DFT results

[vdW-DF3-opt1] ordered YSc0.5In0.5N2 [P4/mmm], ε_biax = +3% in the (001) plane, all other strains zero: theoretical band gap = 0.00 eV
[PBE0] hexagonal barium dibromide, uniaxial [1-100] strain of +3%: theoretical band gap = 5.60 eV